First-principles data

## LaSnO (P4/nmm)
DFT-r2SCAN results
electronic density of states near the Fermi level (within about 0.2 eV): 0.227 states/eV per atom

## Ni5Ag3 (Cmmm)
DFT-PBEsol results
electronic density of states near the Fermi level (within about 0.2 eV): 1.341 states/eV per atom
spin polarization near the Fermi level: -66.96 %
maximum site-projected spin moment: 0.505 Bohr magnetons

## CaCoGe (P4/nmm), at 3 GPa
mBEEF results
electronic density of states near the Fermi level (within about 0.2 eV): 0.559 states/eV per atom

## TaRhCoZn (F-43m), +3.6% biaxial strain in the (110) plane, other dimensions held
DFT-r2SCAN results
electronic density of states near the Fermi level (within about 0.2 eV): 0.448 states/eV per atom
average vF: 2.996 10⁵ m/s
spin polarization near the Fermi level: 79.20 %
maximum site-projected spin moment: 1.422 Bohr magnetons

## NiAs-type titanium(II) telluride
optB88-vdW results
electronic density of states near the Fermi level (within about 0.2 eV): 0.823 states/eV per atom
average vF: 1.982 10⁵ m/s

## TiNbGe2Si2 (F222)
optB88-vdW results
electronic density of states near the Fermi level (within about 0.2 eV): 0.343 states/eV per atom

## V2MoSe4Te2 (P-6m2)
DFT-HSE06 results
electronic density of states near the Fermi level (within about 0.2 eV): 0.173 states/eV per atom
spin polarization near the Fermi level: 38.28 %
maximum site-projected spin moment: 1.359 Bohr magnetons

## La4O3 (I4/mmm), (001)-plane biaxial strain: -0.5%
TPSS results
electronic density of states near the Fermi level (within about 0.2 eV): 0.650 states/eV per atom

## Au4B (R-3m), (0001)-plane biaxial strain: -1.6%
DFT-PBEsol results
electronic density of states near the Fermi level (within about 0.2 eV): 0.355 states/eV per atom
energy difference ΔE with respect to the unstrained lattice: 4.288 meV per atom
average in-plane normal stress (+ tensile, − compressive): -2.698 GPa

## CaCoNiPb2 (P42/mmc)
DFT (LDA) results
electronic density of states near the Fermi level (within about 0.2 eV): 0.789 states/eV per atom
spin polarization near the Fermi level: -19.21 %
maximum site-projected spin moment: 1.015 Bohr magnetons

## PdAl2 (Fm-3m), -0.5% biaxial strain in the (110) plane
DFT-PBEsol results
electronic density of states near the Fermi level (within about 0.2 eV): 0.384 states/eV per atom
average vF: 10.58 10⁵ m/s
energy difference ΔE with respect to the unstrained lattice: 0.274 meV per atom
average in-plane normal stress (+ tensile, − compressive): -0.713 GPa

## FePt2Ge (Fm-3m)
EV93 results
electronic density of states near the Fermi level (within about 0.2 eV): 0.740 states/eV per atom
average vF: 4.512 10⁵ m/s
spin polarization near the Fermi level: -32.40 %
maximum site-projected spin moment: 3.029 Bohr magnetons

## BaSrTiRuO6 (F-43m), [111] axis strained uniaxially by +4.5%
DFT-PBEsol results
electronic density of states near the Fermi level (within about 0.2 eV): 0.278 states/eV per atom
spin polarization near the Fermi level: -56.49 %
maximum site-projected spin moment: 1.143 Bohr magnetons
energy difference ΔE with respect to the unstrained lattice: 18.07 meV per atom
σ (uniaxial, tension positive): 10.52 GPa

## MnP-type iridium monosilicide, [010] axis strained uniaxially by +4.5%
DFT-PBEsol results
electronic density of states near the Fermi level (within about 0.2 eV): 0.509 states/eV per atom
energy difference ΔE with respect to the unstrained lattice: 7.086 meV per atom
σ (uniaxial, tension positive): 2.647 GPa

## VTiTaGe3 (Imm2)
optB88-vdW results
electronic density of states near the Fermi level (within about 0.2 eV): 0.860 states/eV per atom

## ZrTiIr6 (Fm-3m), [001] axis strained uniaxially by +0.8%
DFT-PBEsol results
electronic density of states near the Fermi level (within about 0.2 eV): 0.723 states/eV per atom
energy difference ΔE with respect to the unstrained lattice: 0.761 meV per atom
σ (uniaxial, tension positive): 2.234 GPa